{"formula": "rhombohedral Mg2RhCu3", "sg": "R-3m, No. 166", "xc": "r²SCAN", "N(E_F) [per eV per atom]": 0.41}
{"formula": "tetragonal YRu4P3", "sg": "P4/mmm, No. 123", "xc": "r²SCAN", "N(E_F) [per eV per atom]": 0.53}
{"formula": "tetragonal Ba4NbAs4", "sg": "P42/nmc, No. 137", "xc": "r²SCAN+rVV10", "N(E_F) [per eV per atom]": 0.39}
{"formula": "cubic SrCaPt4", "sg": "F-43m, No. 216", "xc": "r²SCAN", "N(E_F) [per eV per atom]": 0.69}
{"formula": "orthorhombic Sc3ZrSi8", "sg": "Pmm2, No. 25", "xc": "r²SCAN", "N(E_F) [per eV per atom]": 0.30}
{"formula": "Sr2SnGe3", "sg": "Pnma", "xc": "r²SCAN", "N(E_F) [per eV per atom]": 0.26}
{"formula": "orthorhombic Hf2Fe3Ga4", "sg": "Fmmm, No. 69", "xc": "r²SCAN", "N(E_F) [per eV per atom]": 0.34}
{"formula": "triclinic Ag2TeSe", "sg": "P1, No. 1", "xc": "r²SCAN+rVV10", "N(E_F) [per eV per atom]": 0.53}